Computed values

Formula	Symmetry	System	Method	Remark	Result
an extra Ti atom in amorphous Ta75Si25	-	relaxed from the largest voids, mean over sites	DFT-r2SCAN	this method missed its lab check; a learned potential made the glass; single hops understate the barrier to diffusion	lowest hopping barrier (single jump) 1.21 eV; solution energy at the saddle point of the lowest-barrier hop, relative to bulk Ti 2.28 eV
Os4Al13	C2/m	r2SCAN-optimized geometry with lattice parameters b < c < a	r²SCAN + Boltzmann transport with a constant mean free path	this method missed its lab check; so anisotropic that a polycrystal's value can lie far from the mean	ordinary Hall coefficient R0 in the weak-field limit at 295 K, averaged over directions (negative for electron-like carriers) 8.65 ×10⁻¹⁰ m³/C
amorphous InGaZnO_x (In/Ga/Zn molar ratio 3/1/1)	-	O atom (bonded to 4 In; 2.92 Å from the defect) at interstitial H (charge +1; as a hydroxyl; nearest metals In at 2.6 Å, In at 2.6 Å, In at 2.8 Å, In at 2.9 Å and In at 3.1 Å)	DFT-r2SCAN	not checked against measurements; a learned potential made the glass; without the cell's charged background, about 0.2 eV higher per unit of positive charge; with the core hole its sign may differ	initial-state O 1s core-level shift (CLS) from the mean O binding energy in the defect-free film 0.29 eV; initial-state ΔBE(O 1s) vs. the same atom without the defect 0.03 eV
a 4-layer stack of WSe2 in AbA CaC AcA CbC stacking	-	sites lettered from the bottom, anions in capitals	optB86b-vdW	not checked against measurements	valence band edge referenced to the upper vacuum level -5.110 eV; conduction band minimum relative to the top vacuum level -4.000 eV
pseudomorphic Ni on bare cubic TaN(100)	-	-	r²SCAN+rVV10	this method missed its lab check on wetting; depends on the slab's thickness, as the crystal is unstable; includes a change of the substrate itself; a soft, vacancy-free slab, unlike the real crystal; the slab's layers can slide, which moves energies by 0.2 eV	energy change per atom on transferring metal from its unstrained bulk to monolayer 1 (negative when it wets) 0.73 eV; ΔE per atom for adding monolayer 2 from unstrained bulk metal -0.18 eV; areal energy cost of depositing the first monolayer from the bulk metal (negative if favorable) 1.21 J m⁻²; cohesive energy per atom of the first monolayer on the substrate, including film–substrate bonding, vs. free atoms (positive = bound) 4.12 eV
the gas-phase dissociative ionization e⁻ + AsHI → AsI + H⁺ + 2 e⁻	-	-	CCSD(T)//ωB97X-D3(BJ)	not checked against measurements	thermochemical reaction threshold ΔE(0 K) 16.32 eV
gas-phase dissociation GeMe2(OMe) → GeMe2 + OCH3	-	-	r²SCAN-D4//ωB97X-D3(BJ)	not checked against measurements; a structure keeps a stray imaginary mode	bond dissociation energy at 0 K 2.69 eV
gas-phase reaction e + RhO3 → RhO2 + O⁺ + 2e	-	-	B2GP-PLYP-D3(BJ)//ωB97X-D3(BJ)	not checked against measurements; the double hybrid and the other functionals disagree	thermochemical reaction threshold ΔE(0 K) 15.36 eV
P42/nmc-phase ZrO2 with 6.25% Al and 3.12% Ge cation substitution, compensated by vacancies on 1.56% of the O sites	-	no applied stress, one SQS realization with cell contents Zr29Al2GeO63	HSE06 on r²SCAN+rVV10 geometries	not checked against measurements; the polar phase is strongly distorted	ΔE_HOMO relative to the polar Pca2_1 phase, aligned at the anions 0.00 eV; ΔEC relative to the polar Pca21 phase (aligned at the anions) 0.32 eV
hydroxylated monoclinic HfO2(-111), with 2.3 terminal OH and 2.3 bridging OH per nm², then modified (OH replaced by Cl: 0.8 per nm²)	-	recoil ejection of Cl from the surface, PKA: outermost Cl with 3 Cl–Hf bonds to the surface, E_PKA = 6.254 eV, direction: outward normal, cell: 1.31 nm², temperature: 0 K, one trajectory	r²SCAN molecular dynamics	the fragment may still share charge with the slab where its flight was stopped	m(Cl) within the atomic spheres at t = 8.8 fs 0.00 μB; m(Cl) within the atomic spheres at t = 19.3 fs 0.00 μB; m(Cl) within the atomic spheres at t = 28.3 fs 0.00 μB; m(Cl) within the atomic spheres at t = 38.8 fs 0.00 μB; m(Cl) within the atomic spheres at t = 50.8 fs 0.00 μB
O vacancy in the vicinity of the a-InGaZn4O7/a-HfO2 interface	-	d = 3.7 Å from interface 1 into a-HfO2, local coordination 3 × Hf	DFT-r2SCAN	one site in one model; shallow levels aren't counted; the defect moves or rebonds away from this site; a lower structure may be missing	stable charge state across the a-InGaZn4O7 band gap 2 e
AlSb	F-43m	As on Sb's site, with the pure elements as reservoirs	DFT-HSE06	not checked against measurements	energy of defect formation with the Fermi level at the gap centre -0.47 eV; defect charge state q (EF at midgap) 0.00 e; defect formation energy at the valence band maximum (q = 0) -0.47 eV
an isolated pair of neutral Sc and Hg atoms	-	lowest electronic state found	scalar-relativistic r²SCAN	-	energy of the next electron configuration found above the lowest at 0.8 Å separation 0.18 eV; energy of the next electron configuration found above the lowest at 0.9 Å separation 0.56 eV; energy of the next electron configuration found above the lowest at 1.2 Å separation 0.36 eV; energy of the next electron configuration found above the lowest at 1.3 Å separation 0.34 eV; energy of the next electron configuration found above the lowest at 1.4 Å separation 0.32 eV; energy of the next electron configuration found above the lowest at 1.5 Å separation 0.04 eV
polar orthorhombic (Pca21) HfO2 with Mg on 3.12% of the cation sites and compensating vacancies on 1.56% of the O sites	-	(111) film at +3% biaxial strain, one quasi-random Hf31MgO63 cell, single domain, axis 1 the long one and 3 along the polarization as counted from fluorite	DFT-PBEsol	not checked against measurements	stiffness matrix element C44 66 GPa; stiffness matrix element C55 37 GPa; stiffness matrix element C66 84 GPa
(2×2)-O/Ru(0001) (0.25 ML, hcp hollow)	-	C atom (bonded to H, O and 2 C) of intact adsorbed iPrOH, θ = 0.99 nm⁻²	r²SCAN+rVV10	-	interatomic distance between bonded C and H atoms 1.09 Å; interatomic distance between bonded C and O atoms 1.47 Å; bonded C–C distance 1.51 Å; Δz above the uppermost heavy atom of the adsorbate-free surface 2.1 Å
CuAl2	I4/mcm	unsupported 1.13-nm-thick nanosheet with (110) faces, made, atomic layers: 11, termination: Al on Cu (both faces), unrelaxed first interlayer spacing: 0.77 Å, temperature: 300 K, current direction: [001]	PBEsol on rescaled r²SCAN geometries	not checked against measurements	width-normalized ballistic conductance 13.6 G₀/nm; ballistic conductance per unit cross-sectional area 0.927 ×10¹⁵ S/m²; ballistic conductance per unit area relative to bulk 0.811; σ/σ_bulk in the constant relaxation time approximation with τ = τ_bulk 0.703
wurtzite GaN with 8.33% Sc on the cation sublattice	-	(0001) film, in-plane biaxial strain +1%, a single quasi-random Ga44Sc4N48 configuration	r²SCAN+rVV10	-	mean net Bader charge of Ga 1.66 e; mean net Bader charge of Sc 1.91 e; mean net Bader charge of N -1.68 e
α-Al2O3	-	nitrogen substituting for oxygen adjacent to hydrogen at an interstitial site, charge +1, spin 1/2, about C1 symmetry, nucleus: H with 1 N at 1.03 Å, part of the defect, 1.03 Å from the atom with the most spin	DFT-HSE06	-	eigenvalue of A(¹H) closest to zero 5.44 MHz; ¹H hyperfine parameter A2 (principal values ordered by magnitude) -48.9 MHz; ¹H A-tensor principal component of greatest magnitude -84.2 MHz
a-Si3N4 with 4.3 NH2/nm² and 4.3 NH/nm²	-	MoCl5 adsorbed on a full inhibitor layer of butylamine (bound by BuNH2 → C4H11N*; 1.7 per nm²), less one molecule per cell,, in-plane cell area 1.16 nm², pressure of the gas 10 Pa	transition-state theory on optB88-vdW//r²SCAN+rVV10	not checked against measurements; a better pose may have been missed; one patch of a glass that a learned potential made; the slab has a lower form; with estimated vibrations	lg θeq for molecular adsorption at 400 °C, with no reactions considered -0.6
Pca2₁ HfO2 with an uncompensated oxygen-vacancy concentration of 3.12% of the O sublattice	-	(001) film, biaxial misfit strain +2%, Hf32O62 computational cell	r²SCAN+rVV10	-	mean net Bader charge of Hf 2.65 e; mean net Bader charge of O -1.37 e
fragmentation of gaseous Al(NH3) into Al⁻ and NH3 upon electron attachment	-	-	CCSD(T)//ωB97X-D3(BJ)	not checked against measurements; a structure keeps a stray imaginary mode	thermochemical reaction threshold ΔE(0 K) 0.05 eV
the second intermediate in the aqueous cleavage of the Si-Si bond of Si(SiH3)(OH)2-SiH3 (a cluster model of silicon) by OH⁻ with N(CH3)4⁺	-	3 further explicit waters, etchant at 1 mol/L, its parts already together, associative path; at this point: with the bond broken and a new group on the center	ωB97M-V/SMD//B3LYP-D4	-	IAO atomic charge at the Si centre 1.51 e; q_IAO(leaving Si) -0.29 e
P42/nmc tetragonal HfO2 containing 18.8% cerium on the metal sites	-	no applied stress, one SQS realization with cell contents Hf26Ce6O64	DFT-PBEsol	not checked against measurements; the tetragonal cell is distorted, and is tetragonal only on average	calculated band gap (counting any defect levels) 1.99 eV
O-vacancy defect in low-density a-InGaZnO4 (4.75 g cm⁻³)	-	168-atom cell, configuration 5	HISS + transition-state theory with r²SCAN prefactors	a learned potential made the glass; not checked against measurements; the highest saddle's energy is only estimated; corrected for the glass's own relaxation	log10 defect diffusivity (cm²/s), 100 °C, EF at conduction band minimum, trapping at q = 0 -34.9; log10 defect diffusivity (cm²/s), 200 °C, EF at conduction band minimum, trapping at q = 0 -27.7; log10 defect diffusivity (cm²/s), 300 °C, EF at conduction band minimum, trapping at q = 0 -23.0; log10 defect diffusivity (cm²/s), 400 °C, EF at conduction band minimum, trapping at q = 0 -19.7
gaseous CH3Cl	-	-	PBE0-D3(BJ)	-	static dipole moment 1.90 D; HOMO energy -8.47 eV; calculated HOMO–LUMO energy gap 8.24 eV; ZPVE 99.3 kJ mol⁻¹; standard absolute entropy, 298 K 234 J/(mol K)
atomic H adsorbed on Mo(110) precovered with 7.1 CH3 per nm²	-	1.12 nm² cell	rev-vdW-DF2	this method missed its lab check on clean surfaces	formation energy relative to H2(g) -0.58 eV; coverage-induced change in adsorption energy from the clean surface (positive if weaker) 0.12 eV
W(110) (clean surface)	-	reaction HfCp(NMe2)3 → C11H22HfN3* + H* (by C-H scission; HfCp(NMe2)3 = (cyclopentadienyl)tris(dimethylamido)hafnium) at a full inhibitor layer of 1-hexyne (bound by BuCCH → C6H9* + ½ H2; 5.4 per nm²), surface cell area 1.48 nm²	r²SCAN+rVV10	not checked against measurements; from a constrained structure, not a true saddle	transition-state level, with the zero of energy at the separated reactants 4.52 eV; activation barrier relative to the adsorbed state 5.16 eV; shift of the transition-state energy by the inhibitor, inhibited less uninhibited surface, each at its best site 7.73 eV
the gas-phase reaction TaCl4(NMe2) → TaHCl4 + MeN=CH2	-	-	ωB97M-V//PBE0-D3(BJ)	not checked against measurements; the saddle lies below the separated products	single-step barrier height in enthalpy at 298 K 176.7 kJ mol⁻¹; one-step activation free energy at 298 K and 1 bar 180 kJ mol⁻¹; one-step activation free energy at 500 K and 1 bar 182 kJ mol⁻¹; one-step activation free energy at 700 K and 1 bar 184 kJ mol⁻¹
Al(NMe2)3 adsorbed on bare Co(0001)	-	coverage 0.68 × 10¹⁴ cm⁻², molecular state	r²SCAN+rVV10	this method missed its lab check; counts from the monomer, though the vapour can be largely dimers	binding energy to the surface (negative if bound) -2.63 eV
bare Mo(110) vs. a-SiO2 (4.1 OH/nm²)	-	initial uptake of tricarbonyl(trimethylenemethane)ruthenium after the inhibitor pyridine (100 Pa; a layer with a one-molecule gap in each cell wherever it stays), precursor pressure of 10 Pa	transition-state theory on optB88-vdW//r²SCAN+rVV10 (no better than guessing on published processes)	r2SCAN+rVV10 missed its lab check on sticking probabilities; first steps on ideal surfaces, not a film's selectivity; one patch of a glass that a learned potential made; the limits are for a further step that takes 1 s or no time; the reference surface relaxed to a lower form; the slab has a lower form; this approach missed its lab check on selectivity; uptake on Mo(110) is rough	lower bound on log10(r_uptake on Mo(110) / r_uptake on SiO2) at 250 °C -6.0; lower bound on log10(r_uptake on Mo(110) / r_uptake on SiO2) at 350 °C -5.3; upper limit of log10(R_Mo(110)/R_SiO2) for uptake at 250 °C -3.8; upper limit of log10(R_Mo(110)/R_SiO2) for uptake at 350 °C -1.3
polar orthorhombic (Pca21) Hf0.5Zr0.5O2 with Y on 12.5% of the cation sites and Ta on 12.5% of the cation sites	-	stress-free, one quasi-random Hf12Zr12Y4Ta4O64 cell, uniform polarization reversal through the tetragonal structure	HSE06 on r²SCAN+rVV10 geometries	-	calculated band gap (at the transition state) 5.43 eV
gas-phase electron-impact dissociative ionization InOI + e⁻ → InO⁺ (weakly bound complex) + I + 2e⁻	-	-	ωB97M-V//ωB97X-D3(BJ)	not checked against measurements	thermochemical reaction threshold ΔE(0 K) 10.90 eV